Relaxed structures from a DFT study of interstitial H near the interface of orthorhombic Hf0.5Zr0.5O2(100) on amorphous SiO2

They can include metastable forms and reference structures, such as a clean host or a free molecule. Learned potentials proposed many of the starting structures, and made any amorphous part.

A periodic cell (HHf25O174Si37Zr25, net moment 1 μB), relaxed in r2SCAN:
262
Lattice="11.3069 0 0 0.0483 11.343 0 0 0 25.8547" pbc="T T T"
O 9.677 8 0.009
O 11.179 10.28 0.035
O 6.723 1.074 0.155
O 2.866 6.016 0.171
O 4.935 7.658 0.231
O 9.299 1.887 0.282
O 0.332 6.787 0.322
O 7.254 8.846 0.255
O 4.869 4.123 0.402
O 2.437 10.928 0.377
Zr 9.105 4.128 0.945
Hf 1.083 4.979 0.946
Zr 2.415 1.851 0.956
Hf 3.548 9.309 1.067
Zr 11.288 8.616 1.192
Zr 4.638 5.846 1.301
Zr 6.828 10.702 1.274
Hf 10.458 0.62 1.439
Hf 5.905 2.784 1.358
Hf 8.224 7.407 1.403
O 8.793 10.745 1.738
O 4.247 1.6 1.776
O 10.909 3.69 1.824
O 6.591 6.202 1.856
O 1.855 8.451 1.883
O 7.684 3.328 2.428
O 2.022 3.423 2.439
O 5.315 10.093 2.406
O 0.933 1.098 2.464
O 8.893 5.617 2.583
O 9.908 7.934 2.562
O 6.48 1.031 2.741
O 3.207 5.595 2.674
O 4.155 7.926 2.662
O 11.033 10.245 2.689
O 0.697 6.128 2.937
O 5.284 4.035 3.004
O 7.48 8.682 2.967
O 3.006 10.73 3.029
O 9.781 1.626 3.111
Zr 4.594 0.519 3.623
Zr 0.258 2.863 3.62
Zr 2.418 7.338 3.626
Zr 7.057 5.125 3.653
Zr 9.266 9.706 3.727
Hf 7.944 1.824 4.021
Hf 3.424 4.089 4.027
Hf 10.303 6.31 4.018
Hf 5.645 8.6 3.965
Hf 1.253 10.894 3.987
O 3.484 1.996 4.453
O 10.324 4.247 4.514
O 5.815 6.539 4.467
O 1.236 8.803 4.501
O 8.083 11.11 4.521
O 0.501 1.294 5.039
O 5.059 10.348 5.034
O 7.291 3.567 5.064
O 2.747 5.825 5.135
O 9.567 8.103 5.061
O 1.673 3.568 5.236
O 8.466 5.84 5.222
O 6.173 1.307 5.33
O 3.938 8.093 5.266
O 10.711 10.394 5.279
O 4.679 4.262 5.719
O 0.178 6.53 5.723
O 6.957 8.819 5.675
O 2.468 11.091 5.721
O 9.159 2.023 5.763
Zr 2.301 1.814 6.294
Zr 9.105 4.094 6.306
Zr 4.571 6.357 6.291
Zr 0.07 8.643 6.282
Zr 6.849 10.902 6.292
Hf 10.363 0.645 6.62
Hf 8.121 7.438 6.597
Hf 3.645 9.69 6.618
Hf 5.859 2.89 6.666
Hf 1.362 5.147 6.668
O 6.43 6.239 7.11
O 1.923 8.563 7.133
O 4.135 1.746 7.181
O 10.948 3.981 7.17
O 8.68 10.838 7.164
O 0.824 1.143 7.616
O 7.625 3.444 7.73
O 3.145 5.668 7.709
O 9.889 7.967 7.651
O 5.399 10.246 7.663
O 11.034 10.234 7.845
O 1.992 3.406 7.944
O 8.781 5.702 7.851
O 4.274 7.992 7.871
O 6.524 1.175 7.973
O 7.51 8.572 8.331
O 9.761 1.758 8.433
O 5.239 3.963 8.428
O 0.749 6.278 8.354
O 3.054 10.827 8.382
Zr 6.944 5.233 8.924
Zr 2.5 7.453 8.895
Zr 9.207 9.764 8.902
Zr 4.742 0.658 8.964
Zr 0.176 2.901 8.967
Hf 10.205 6.446 9.193
Hf 1.21 10.853 9.164
Hf 5.698 8.717 9.293
Hf 7.928 1.937 9.357
Hf 3.421 4.064 9.354
O 5.69 6.62 9.688
O 1.2 8.795 9.659
O 10.303 4.372 9.83
O 8.216 11.277 9.933
O 3.519 1.988 9.974
O 0.622 1.237 10.142
O 9.602 8.182 10.247
O 2.725 5.847 10.273
O 5.145 10.476 10.26
O 7.303 3.719 10.431
O 8.411 5.999 10.416
O 10.696 10.422 10.395
O 6.166 1.481 10.634
O 1.601 3.571 10.637
O 3.888 8.223 10.556
O 11.309 6.572 11.029
O 7.001 8.951 10.951
O 4.655 4.309 11.064
O 2.266 10.862 11.143
O 9.162 2.209 11.153
Zr 2.2 1.583 11.528
Zr 9.048 4.299 11.513
Zr 4.46 6.423 11.463
Zr 0.135 8.697 11.463
Hf 10.039 0.457 11.737
Zr 6.729 10.977 11.665
Hf 1.238 5.296 11.868
Hf 8.243 7.587 11.853
Hf 5.915 3.069 12.126
O 6.393 6.396 12.17
O 1.832 8.248 12.301
Hf 3.361 9.525 12.321
O 10.878 4.006 12.529
O 8.48 11.04 12.555
O 0.326 1.507 12.656
O 3.013 5.839 12.854
O 9.899 8.215 12.902
O 3.513 1.043 12.969
O 8.792 5.836 13.011
O 11.008 10.357 12.988
O 5.172 10.412 13.1
O 6.128 1.282 13.152
O 7.467 3.833 13.248
O 4.626 7.773 13.197
O 1.926 3.322 13.273
Si 0.315 2.909 13.44
O 7.3 8.312 13.548
O 4.568 3.458 13.608
Si 6.115 7.263 13.586
Si 4.822 0.532 13.795
H 9.123 1.226 13.758
O 0.803 5.876 13.797
Si 10.35 9.301 14.045
Si 7.826 5.18 14.165
O 2.705 9.892 14.181
Si 2.282 6.149 14.344
Si 3.186 3.542 14.4
O 6.499 6.048 14.635
O 0.313 8.729 14.849
O 11.115 2.747 14.915
O 2.903 4.915 15.197
O 2.551 7.47 15.21
Si 1.886 8.954 15.195
O 9.213 9.625 15.15
O 4.778 0.693 15.421
O 2.871 2.371 15.482
O 8.708 4.998 15.504
O 0.376 0.309 15.987
Si 11.097 1.791 16.216
Si 4.108 1.848 16.379
O 9.534 7.367 16.465
O 9.532 1.615 16.587
O 5.06 3.17 16.554
Si 9.227 8.957 16.644
Si 9.423 5.779 16.744
O 1.804 9.571 16.712
O 10.816 5.014 17.072
Si 0.563 10.51 17.159
O 7.503 3.084 17.327
O 0.568 2.632 17.356
O 7.801 9.155 17.441
O 10.466 9.699 17.407
Si 6.045 3.59 17.768
O 3.676 1.408 17.885
Si 8.71 2.177 17.856
Si 11.094 3.814 18.143
O 8.641 5.581 18.129
O 6.102 5.164 18.171
O 0.82 0.001 18.515
O 8.098 0.927 18.661
O 9.739 3.097 18.719
Si 7.086 8.922 18.909
Si 7.345 5.817 19.027
O 5.573 2.744 19.062
O 5.47 9.065 19.188
O 7.322 7.389 19.32
Si 4.256 1.853 19.354
O 0.67 4.334 19.362
O 1.283 6.91 19.699
O 7.795 9.966 19.92
Si 8.45 0.072 19.982
Si 0.319 10.958 19.986
O 4.705 0.533 20.146
O 0.556 9.38 20.082
O 10.072 11.256 20.116
O 3.299 2.671 20.396
O 7.482 5.066 20.444
Si 1.167 5.446 20.387
O 3.089 8.742 20.417
Si 1.555 8.245 20.582
Si 4.696 8.799 20.614
O 2.634 5.11 20.94
O 1.001 0.449 21.141
O 7.968 0.913 21.249
O 5.085 4.376 21.205
Si 3.575 3.916 21.435
O 5.193 7.443 21.355
Si 4.691 0.163 21.727
Si 6.585 4.625 21.711
O 0.181 5.536 21.674
O 5.078 9.938 21.707
O 1.083 7.95 22.11
O 7.213 3.265 22.289
O 3.265 0.416 22.385
Si 7.235 1.668 22.437
Si 1.695 0.661 22.569
O 5.745 1.059 22.561
O 6.498 5.776 22.85
Si 0.454 6.634 22.841
Si 5.461 7.023 22.901
O 3.388 3.676 23.034
O 1.401 2.144 23.15
O 4.083 6.68 23.659
O 10.399 6.791 23.688
O 1.22 10.932 23.677
O 8.094 1.394 23.786
O 6.165 8.225 23.752
O 1.61 6.209 23.871
Si 2.513 2.859 24.134
Si 2.821 6.95 24.674
O 3.308 1.739 24.968
O 2.652 8.481 25.164
Si 7.922 1.908 25.283
Si 10.184 6.455 25.275
Si 5.871 8.684 25.256
Si 1.131 11.111 25.265
O 1.87 3.595 25.485
O 10.678 4.805 25.519
O 7.431 3.412 25.637
O 5.199 10.111 25.634
O 0.585 1.238 25.787
O 8.634 5.909 25.817

A periodic cell (HHf25O174Si37Zr25, net moment 1 μB), relaxed in r2SCAN:
262
Lattice="11.3069 0 0 0.0483 11.343 0 0 0 25.8547" pbc="T T T"
O 9.679 7.982 0.003
O 11.173 10.267 0.035
O 2.874 6.002 0.146
O 6.725 1.058 0.18
O 4.941 7.646 0.22
O 9.3 1.876 0.286
O 0.344 6.779 0.307
O 7.26 8.839 0.25
O 4.87 4.105 0.404
O 2.432 10.912 0.37
Zr 9.109 4.114 0.946
Zr 2.408 1.834 0.967
Hf 1.092 4.979 0.965
Hf 3.544 9.293 1.055
Zr 11.286 8.6 1.19
Zr 4.636 5.834 1.292
Zr 6.825 10.68 1.29
Hf 10.454 0.607 1.445
Hf 5.899 2.768 1.369
Hf 8.221 7.388 1.393
O 8.792 10.737 1.745
O 4.241 1.583 1.783
O 10.915 3.676 1.826
O 6.59 6.187 1.851
O 1.855 8.434 1.873
O 7.681 3.306 2.433
O 5.3 10.07 2.403
O 0.928 1.078 2.469
O 2.02 3.395 2.456
O 3.183 5.57 2.645
O 8.892 5.598 2.573
O 4.153 7.897 2.649
O 9.901 7.917 2.554
O 11.03 10.226 2.69
O 6.465 1.011 2.771
O 0.691 6.118 2.923
O 7.474 8.679 2.95
O 5.279 4.026 3.003
O 2.996 10.715 3.025
O 9.777 1.611 3.116
Zr 4.575 0.492 3.627
Zr 0.252 2.846 3.627
Zr 2.417 7.322 3.62
Zr 7.059 5.1 3.651
Zr 9.264 9.689 3.724
Hf 7.939 1.803 4.038
Hf 3.425 4.073 4.021
Hf 10.299 6.294 4.011
Hf 5.642 8.577 3.954
Hf 1.244 10.879 3.992
O 3.501 1.984 4.467
O 10.328 4.237 4.511
O 5.815 6.518 4.457
O 1.237 8.791 4.492
O 8.09 11.088 4.531
O 0.503 1.279 5.047
O 5.063 10.325 5.03
O 7.285 3.547 5.069
O 2.754 5.805 5.115
O 9.569 8.083 5.052
O 1.677 3.55 5.235
O 8.466 5.82 5.207
O 3.939 8.073 5.254
O 10.708 10.38 5.286
O 6.207 1.274 5.397
O 4.681 4.236 5.721
O 0.188 6.52 5.703
O 6.966 8.8 5.653
O 2.477 11.082 5.715
O 9.173 2.013 5.759
Zr 2.308 1.805 6.301
Zr 9.102 4.076 6.307
Zr 4.585 6.331 6.285
Zr 0.071 8.624 6.279
Zr 6.859 10.852 6.301
Hf 10.366 0.639 6.628
Hf 8.13 7.412 6.587
Hf 3.649 9.673 6.602
Hf 5.845 2.867 6.702
Hf 1.363 5.135 6.654
O 6.44 6.227 7.101
O 1.928 8.562 7.116
O 4.13 1.721 7.204
O 10.955 3.973 7.153
O 8.675 10.86 7.193
O 0.829 1.127 7.624
O 9.889 7.956 7.643
O 7.628 3.42 7.737
O 3.14 5.662 7.691
O 5.396 10.229 7.667
O 8.8 5.684 7.83
O 4.28 7.974 7.848
O 11.034 10.223 7.846
O 1.991 3.403 7.946
O 6.479 1.18 8.112
O 0.753 6.298 8.323
O 7.515 8.584 8.28
O 9.749 1.769 8.436
O 5.22 3.982 8.412
O 3.06 10.809 8.38
Zr 6.975 5.198 8.923
Zr 2.499 7.45 8.876
Zr 9.215 9.735 8.894
Zr 4.707 0.602 9.013
Zr 0.157 2.922 8.977
Hf 10.224 6.403 9.198
Hf 1.21 10.875 9.155
Hf 3.419 4.076 9.33
Hf 5.707 8.686 9.257
Hf 7.942 1.922 9.418
O 5.697 6.615 9.677
O 1.247 8.829 9.658
O 10.353 4.393 9.819
O 3.56 2.005 9.983
O 8.279 11.264 9.995
O 0.616 1.248 10.16
O 9.644 8.162 10.235
O 2.728 5.849 10.255
O 5.167 10.42 10.302
O 7.175 3.682 10.425
O 8.377 6.007 10.398
O 10.723 10.41 10.382
O 3.882 8.219 10.519
O 1.634 3.566 10.651
O 7.115 8.94 10.843
O 6.208 1.388 10.934
O 0.08 6.62 11.001
O 9.211 2.224 11.127
O 4.643 4.337 11.071
O 2.34 10.937 11.127
Zr 4.469 6.435 11.437
Zr 0.17 8.708 11.446
Zr 2.212 1.639 11.524
Zr 8.978 4.274 11.559
Hf 10.074 0.475 11.69
Zr 6.854 10.802 11.717
Hf 8.316 7.552 11.819
Hf 1.235 5.301 11.868
Hf 5.898 3.125 12.102
O 6.4 6.465 12.168
O 1.871 8.348 12.314
Hf 3.422 9.557 12.251
O 10.891 4.048 12.53
O 8.505 11.253 12.649
O 0.327 1.539 12.661
O 3.014 5.902 12.841
O 9.936 8.239 12.895
O 3.629 1.212 12.956
O 11.004 10.396 12.966
O 8.766 5.919 13.057
O 4.639 7.89 13.132
O 5.217 10.545 13.116
O 1.917 3.373 13.3
O 7.391 3.914 13.329
Si 0.307 2.947 13.439
O 7.273 8.514 13.392
Si 6.136 7.41 13.526
O 6.184 1.427 13.582
O 4.572 3.585 13.641
O 0.802 5.968 13.777
Si 4.753 0.559 13.908
Si 10.379 9.335 14.032
O 2.779 10.007 14.139
Si 7.788 5.281 14.196
H 6.732 1.692 14.331
Si 2.282 6.236 14.322
Si 3.186 3.633 14.413
O 6.532 6.267 14.646
O 0.368 8.817 14.83
O 11.039 2.754 14.89
Si 1.948 9.059 15.144
O 9.233 9.619 15.145
O 2.872 5.004 15.205
O 2.6 7.569 15.154
O 4.649 0.671 15.531
O 2.85 2.461 15.498
O 8.648 5.041 15.542
O 0.362 0.338 15.966
Si 11.065 1.81 16.198
Si 4.028 1.9 16.44
O 9.557 7.38 16.488
O 9.506 1.62 16.595
O 5.06 3.163 16.585
Si 9.259 8.971 16.648
O 1.864 9.659 16.672
Si 9.415 5.796 16.764
O 10.806 5.019 17.064
Si 0.591 10.545 17.139
O 0.554 2.647 17.327
O 7.491 3.073 17.361
O 10.508 9.711 17.393
O 7.835 9.177 17.451
Si 6.037 3.588 17.807
O 3.579 1.491 17.942
Si 8.713 2.181 17.884
Si 11.099 3.826 18.136
O 6.107 5.165 18.195
O 8.653 5.585 18.158
O 0.831 0.034 18.5
O 8.11 0.93 18.69
O 9.752 3.104 18.729
Si 7.109 8.932 18.913
Si 7.351 5.823 19.047
O 5.546 2.748 19.096
O 5.492 9.076 19.184
O 0.699 4.341 19.341
O 7.337 7.398 19.321
Si 4.215 1.878 19.401
O 1.301 6.915 19.686
O 7.817 9.965 19.936
Si 8.475 0.068 20.005
Si 0.348 10.972 19.974
O 4.657 0.532 20.147
O 0.6 9.396 20.05
O 10.098 11.253 20.119
Si 1.179 5.454 20.378
O 3.113 8.73 20.425
O 3.285 2.684 20.466
O 7.484 5.072 20.462
Si 1.573 8.249 20.573
Si 4.721 8.799 20.611
O 2.641 5.13 20.956
O 1.029 0.459 21.134
O 5.089 4.383 21.242
O 7.996 0.907 21.273
O 5.228 7.444 21.346
Si 3.575 3.943 21.484
Si 4.687 0.159 21.73
Si 6.595 4.626 21.734
O 0.177 5.543 21.65
O 5.103 9.941 21.7
O 1.068 7.959 22.091
O 7.23 3.264 22.298
O 3.272 0.387 22.416
Si 7.241 1.666 22.446
O 5.744 1.073 22.538
Si 1.702 0.659 22.576
Si 0.451 6.635 22.825
O 6.517 5.781 22.868
Si 5.477 7.029 22.898
O 3.384 3.709 23.078
O 1.418 2.145 23.154
O 4.09 6.685 23.637
O 10.4 6.775 23.68
O 6.172 8.235 23.747
O 1.202 10.933 23.674
O 8.079 1.377 23.802
O 1.617 6.211 23.843
Si 2.514 2.858 24.157
Si 2.827 6.943 24.655
O 3.31 1.732 24.979
O 2.659 8.473 25.15
Si 7.917 1.894 25.299
Si 10.19 6.439 25.27
Si 5.876 8.681 25.254
Si 1.122 11.101 25.265
O 1.866 3.581 25.509
O 10.686 4.795 25.528
O 7.427 3.398 25.645
O 5.202 10.105 25.636
O 0.581 1.226 25.791
O 8.636 5.892 25.808

A periodic cell (HHf25O174Si37Zr25, net moment 1 μB), relaxed in r2SCAN:
262
Lattice="11.3069 0 0 0.0483 11.343 0 0 0 25.8547" pbc="T T T"
O 9.678 8 0.011
O 11.181 10.275 0.027
O 6.727 1.07 0.137
O 2.871 6.014 0.148
O 4.938 7.652 0.223
O 9.303 1.884 0.267
O 0.344 6.796 0.305
O 7.258 8.848 0.253
O 4.876 4.128 0.381
O 2.438 10.93 0.362
Zr 9.103 4.131 0.939
Zr 2.407 1.85 0.954
Hf 1.089 4.989 0.954
Hf 3.55 9.316 1.068
Zr 11.285 8.615 1.198
Hf 5.901 2.785 1.343
Zr 4.636 5.842 1.298
Zr 6.826 10.704 1.272
Hf 10.454 0.619 1.436
Hf 8.221 7.406 1.403
O 8.79 10.749 1.732
O 4.242 1.603 1.763
O 10.908 3.694 1.815
O 6.588 6.202 1.847
O 1.858 8.451 1.866
O 7.676 3.328 2.41
O 2.014 3.418 2.429
O 5.305 10.092 2.395
O 0.928 1.098 2.459
O 3.179 5.591 2.649
O 8.887 5.616 2.574
O 9.901 7.935 2.562
O 6.472 1.032 2.728
O 4.152 7.92 2.654
O 11.026 10.246 2.684
O 0.683 6.134 2.923
O 5.271 4.045 2.982
O 7.473 8.685 2.959
O 2.998 10.729 3.019
O 9.775 1.629 3.101
Zr 4.588 0.521 3.62
Zr 0.248 2.863 3.619
Zr 7.049 5.125 3.648
Zr 2.413 7.34 3.623
Zr 9.259 9.708 3.729
Hf 7.936 1.821 4.016
Hf 3.414 4.088 4.016
Hf 10.294 6.311 4.018
Hf 5.638 8.6 3.962
Hf 1.246 10.895 3.987
O 3.472 1.996 4.439
O 10.316 4.246 4.506
O 5.809 6.539 4.455
O 1.224 8.803 4.486
O 8.069 11.109 4.511
O 0.491 1.297 5.045
O 7.281 3.564 5.049
O 5.046 10.349 5.027
O 2.737 5.823 5.117
O 9.556 8.104 5.058
O 1.663 3.568 5.224
O 8.457 5.839 5.214
O 6.163 1.306 5.316
O 3.929 8.091 5.255
O 10.703 10.397 5.274
O 4.669 4.261 5.703
O 0.168 6.53 5.715
O 6.946 8.82 5.669
O 2.452 11.09 5.717
O 9.15 2.017 5.755
Zr 2.289 1.817 6.297
Zr 9.094 4.088 6.303
Zr 4.554 6.355 6.286
Zr 0.062 8.647 6.281
Zr 6.834 10.905 6.293
Hf 10.358 0.645 6.631
Hf 8.107 7.438 6.591
Hf 3.631 9.689 6.617
Hf 5.84 2.884 6.66
Hf 1.349 5.143 6.664
O 6.414 6.238 7.099
O 1.92 8.538 7.108
O 4.125 1.736 7.153
O 10.931 3.977 7.164
O 8.672 10.836 7.154
O 0.82 1.152 7.647
O 9.879 7.965 7.642
O 7.606 3.442 7.716
O 3.127 5.674 7.695
O 5.387 10.241 7.658
O 8.762 5.701 7.839
O 11.033 10.236 7.842
O 1.978 3.413 7.928
O 4.269 7.989 7.864
O 6.504 1.176 7.964
O 7.498 8.568 8.325
O 9.74 1.754 8.426
O 5.214 3.966 8.416
O 0.734 6.263 8.351
O 3.03 10.807 8.371
Zr 6.918 5.229 8.908
Zr 2.492 7.445 8.88
Zr 9.2 9.758 8.892
Zr 4.704 0.653 8.973
Zr 0.171 2.897 8.979
Hf 10.189 6.438 9.177
Hf 1.2 10.868 9.201
Hf 7.909 1.922 9.342
Hf 5.686 8.725 9.291
Hf 3.401 4.025 9.371
O 1.169 8.773 9.623
O 5.68 6.623 9.686
O 10.254 4.362 9.811
O 3.465 1.975 9.901
O 8.19 11.266 9.916
O 0.531 1.248 10.214
O 9.593 8.17 10.238
O 2.725 5.851 10.278
O 5.129 10.469 10.271
O 7.277 3.707 10.412
O 8.384 5.996 10.402
O 10.669 10.405 10.382
O 3.88 8.218 10.549
O 6.147 1.47 10.636
O 1.534 3.626 10.613
O 11.292 6.559 11.018
O 7.002 8.947 10.953
O 4.652 4.313 11.065
O 2.213 10.759 11.117
O 9.142 2.206 11.159
Zr 0.15 8.69 11.435
Zr 9.012 4.286 11.477
Zr 4.457 6.424 11.455
Zr 2.164 1.579 11.595
Hf 10.054 0.457 11.719
Zr 6.742 10.97 11.674
Hf 1.252 5.323 11.839
Hf 8.238 7.577 11.834
Hf 5.878 3.036 12.098
O 6.394 6.394 12.167
O 1.831 8.182 12.295
Hf 3.339 9.523 12.294
O 10.859 4.036 12.527
O 8.493 11.1 12.558
O 0.152 1.49 12.908
O 3.017 5.813 12.871
O 9.908 8.177 12.887
O 3.449 0.926 13.038
O 8.775 5.815 13.001
O 11.02 10.318 12.961
O 6.081 1.256 13.15
O 5.179 10.363 13.103
O 7.43 3.81 13.232
O 4.615 7.754 13.198
O 1.929 3.312 13.301
Si 0.326 2.973 13.408
O 4.568 3.423 13.626
Si 6.108 7.267 13.575
O 7.306 8.3 13.55
Si 4.801 0.472 13.801
O 0.804 5.799 13.844
Si 10.354 9.27 14.012
Si 7.774 5.165 14.119
O 2.692 9.851 14.181
Si 3.201 3.521 14.417
Si 2.292 6.116 14.353
O 6.474 6.043 14.628
O 0.299 8.712 14.864
O 11.205 2.988 15.037
O 9.21 9.595 15.118
O 2.91 4.887 15.226
O 2.531 7.432 15.237
Si 1.88 8.919 15.187
O 4.777 0.648 15.438
O 2.867 2.353 15.508
H 11.113 3.885 15.504
O 8.66 4.968 15.474
O 0.417 0.322 15.948
Si 11.163 1.765 16.295
Si 4.118 1.809 16.38
O 9.538 7.331 16.463
O 9.585 1.659 16.553
O 5.079 3.13 16.55
Si 9.223 8.935 16.605
Si 9.384 5.746 16.696
O 1.8 9.56 16.709
O 10.771 4.854 16.902
Si 0.558 10.49 17.135
O 7.525 3.031 17.322
O 0.616 2.632 17.412
O 7.805 9.137 17.409
O 10.454 9.699 17.368
Si 6.064 3.551 17.756
O 3.685 1.39 17.895
Si 8.728 2.137 17.852
O 6.163 5.129 18.136
O 8.718 5.521 18.138
Si 11.073 3.805 18.16
O 0.747 0.043 18.47
O 8.177 0.85 18.624
O 9.752 3.05 18.735
Si 7.112 8.894 18.885
Si 7.39 5.78 19.011
O 5.597 2.72 19.06
O 5.505 9.046 19.189
O 0.614 4.451 19.316
O 7.364 7.356 19.261
Si 4.274 1.834 19.36
O 1.351 6.947 19.698
O 7.846 9.917 19.901
Si 8.475 0.03 19.989
O 0.629 9.409 20.014
Si 0.339 10.978 19.976
O 4.719 0.514 20.151
O 10.093 11.237 20.189
O 3.321 2.656 20.398
O 7.505 5.051 20.435
Si 1.18 5.495 20.387
O 3.136 8.769 20.456
Si 1.599 8.283 20.587
Si 4.747 8.799 20.628
O 2.629 5.077 20.913
O 1.05 0.469 21.109
O 7.927 0.895 21.211
O 5.095 4.382 21.187
Si 3.589 3.908 21.435
O 5.238 7.436 21.352
Si 4.711 0.151 21.738
Si 6.596 4.617 21.703
O 0.184 5.59 21.655
O 5.152 9.938 21.711
O 1.062 8.006 22.094
O 7.229 3.254 22.261
O 3.278 0.367 22.388
Si 7.239 1.66 22.428
Si 1.714 0.66 22.563
O 5.741 1.076 22.566
O 6.52 5.762 22.844
Si 0.454 6.68 22.837
Si 5.486 7.015 22.906
O 3.406 3.683 23.031
O 1.431 2.151 23.125
O 4.099 6.676 23.642
O 10.401 6.811 23.684
O 1.206 10.943 23.662
O 8.106 1.386 23.768
O 1.627 6.244 23.834
O 6.186 8.215 23.755
Si 2.525 2.866 24.135
Si 2.839 6.96 24.663
O 3.314 1.74 24.96
O 2.673 8.492 25.144
Si 7.928 1.904 25.271
Si 10.188 6.461 25.274
Si 5.876 8.681 25.258
Si 1.127 11.11 25.257
O 1.871 3.6 25.476
O 10.684 4.814 25.514
O 7.437 3.409 25.613
O 5.202 10.109 25.623
O 0.584 1.238 25.776
O 8.635 5.912 25.807
